Compound  Space group  Theory  Computed widest DOS gap near the Fermi level E_F [eV]  Computed electronic gap between occupied and empty levels [eV]
SnSiO4  Cmmm  r²SCAN  3.022  3.022